Computed values

We ran B3LYP-D4/C-PCM with 12 explicit outer waters on aqueous [Ce(C2H7O7P2)(H2O)6]²⁺ (square antiprismatic, doublet, ligand bound by 2 phosphoryl O, protonated at alcohol O and phosphoryl O ×3; ligand, in any protonation state: 1-hydroxyethane-1,1-diphosphonate) and found that its d_av(Ce–O_phosphoryl) is 2.434 Å, its d_avg(Ce–OH₂) is 2.621 Å, its no. of H-bonds donated to outer H₂O is 14 and its number of HOH···solute hydrogen bonds from the outer waters is 6.